Simulation summary

Task: estimate the r²SCAN result for Zr10KO2N9 (P-3m1).
Answer: cell volume per atom 12.4 Å³/atom

Q: What does r2SCAN+U give for the (2 1 1) surface plane of Cu2PbO4 (I4_1/a)?
A: The surface energy σ is 1.05 J/m².

Q: What does r²SCAN give for Rb3Sc2AlF12 (P-1) (no spin)?
A: The heat of formation is -3.81 eV/atom.

Q: What does r2SCAN+DMFT at 600 K with U = 4.6 eV and a fixed double counting give for Ti9O17 (Cm) (u: 4.6, double counting: fixed, kelvin: 600)?
A: The magnetic-ion share of the DMFT DOS at the gap edge where that share is smaller (0 if gapless or if a wide band sets the gap) is 0.00 %.